Computed values

* XeF$_2$ on AlN(0001) terminated by a 3:1 mix of NH$_2$ and NH$_3$ on the top Al atoms, molecular adsorbate, areal density 1.00 nm⁻²: r2SCAN+rVV10 (remark: the slab has an unscreened polarization field; at best metastable, as a reacted form is lower in r2SCAN+rVV10) minimum non-bonding separation of adsorbate Xe from surface H 3.06 Å, largest-magnitude change in Xe-F bond length on adsorption (signed) 0.016 Å